Crystal  Case  Theory  Remark  Result
(V_S + Cl) near the interface of monolayer MoS<sub>2</sub> with an overlying amorphous Al<sub>2</sub>O<sub>3</sub> film  within 1L MoS<sub>2</sub>, 1.5 Å away from interface no. 1  r2SCAN+rVV10  one site in one model; one charge is only metastable; the same calculation in HSE06 missed its lab check  thermodynamic charge transition level ε(0/-1) relative to the valence band maximum of monolayer MoS<sub>2</sub> 1.81 eV
interstitial H near the interface of amorphous SiO2 on monolayer MoS2  5.1 Å into the amorphous SiO2 from interface 2, bonded to 1 O at charge +1, bonded to 1 Si at charge -1  TASK  one site in one model; its depth differs with its charge; the same calculation in HSE06 missed its lab check  thermodynamic charge transition level ε(+1/-1) relative to the valence band maximum of monolayer MoS<sub>2</sub> 1.73 eV